HSE06 predicts that monoclinic LuTaO4 (001) in C2/m (13.4 Å thick) has an electron affinity of 3.39 eV.
HSEsol gives orthorhombic CsI2Br (001) in Pnma (9.7 Å thick) an electron affinity of 3.78 eV.
r2SCAN gives monoclinic Ga2S2Te (010) in Cc (10.4 Å thick) an electron affinity of 4.41 eV.
PBEsol predicts that the (010) surface of Ag2GeSiS4 in Pmn21 (12.8 Å film) has an electron affinity of 3.94 eV.
PBEsol predicts that triclinic KHSe3 (001) in P-1 (18.9 Å thick) has an electron affinity of 3.96 eV.
r2SCAN+rVV10 gives tetragonal Cs2OsO2Cl4 (100) in I4/mmm (14.4 Å thick) an electron affinity of 4.45 eV.
HSE06 gives orthorhombic Cd2HgS3 (100) in Cmc21 (12.4 Å thick) an electron affinity of 4.27 eV.
HSE06+D3 gives an isolated sheet of orthorhombic ZrF4 in Ccce (3-layer stack) an electron affinity of 3.62 eV.
N12-SX gives trigonal ordered In0.25Al0.75As (11-20) in P3m1 (10.2 Å thick) an electron affinity of 3.51 eV.
r2SCAN gives orthorhombic TlO4Cl (100) in Pnma (9.3 Å thick) an electron affinity of 2.05 eV.
HSE06 predicts that monoclinic K2CdSbH (100) in P21/m (21.2 Å thick) has an electron affinity of 0.90 eV.
r2SCAN predicts that the (11-20) surface of AgInTe2 in P3m1 (9.1 Å film) has an electron affinity of 4.14 eV.